{"formula": "surface-fluorinated (111)-oriented bixbyite Y2O3 (fluorine areal density 9.3 nm⁻²)", "xc": "r2SCAN ΔSCF on r2SCAN+rVV10 geometries", "remark": "its lab check passed, but had no case like this; one of several forms of this termination; its calibration, in a metal, may not carry over", "core-level Y 3d5/2 binding energy (interior line, about 4 Å deep, from the vacuum level, calibrated to one measured line) [eV]": 160.69}